Computed values

Formula, Symmetry, System, Theory, net magnetization [Bohr magnetons per atom]
CrNa3H6, C2/m, -1.5% equibiaxial strain in (001), B3LYP, 0.3